{"compound": "Ti4AgIn(103)", "space_group": "P4/mmm, No. 123", "method": "r²SCAN", "E_vac − EF [eV]": 4.3}
{"compound": "Sr2Ni3Ge5", "space_group": "Ibam, No. 72", "method": "r²SCAN", "magnetic moment [μB per atom]": 0.0}
{"compound": "Y3Ga5O12", "space_group": "Ia-3d", "method": "HSE", "static relative permittivity": 13, "experimental value": "static permittivity 11.56 (ceramic, sintered at 1500 C)"}
{"compound": "BaSr2Y6O12", "space_group": "P-6, No. 174", "method": "r²SCAN, at 300 K with vibrations", "V(300 K) from r2SCAN with phonon contributions [A^3/atom]": 15.19}
{"compound": "Y2TeS2", "space_group": "Immm, No. 71", "method": "HSE", "volume [A^3/atom]": 30}
{"compound": "VTe2", "space_group": "C2/m, No. 12", "method": "r²SCAN+rVV10", "calculated energy gap [eV]": 0.0}
{"compound": "zinc-blende GaAs", "space_group": "F-43m", "method": "DD-r²SCANH with spin-orbit coupling", "calculated energy gap [eV]": 1.3, "experimental value": "band gap 1.5 eV (0 K)"}
{"compound": "PrAl2Si2", "space_group": "P-3m1, No. 164", "method": "r²SCAN", "electrical resistivity of a square nanowire 8 nm wide at 300 K (r2SCAN, with any SOC correction) [μΩ cm]": 24.1, "electron momentum relaxation time at 300 K (Drude model) [fs]": 13.3, "phonon contribution to the resistivity at 77 K from Ziman's formula with the r2SCAN functional and any spin-orbit coupling (SOC) correction [μΩ cm]": 2.46, "r2SCAN plasma frequency [eV]": 4.48, "d ln ρe-ph/dT at T = 300 K (r2SCAN, SOC-corrected where applicable) [% per K]": 0.386, "resistivity along the most resistive direction divided by that along the least resistive (r²SCAN, any spin-orbit correction included)": 7.01}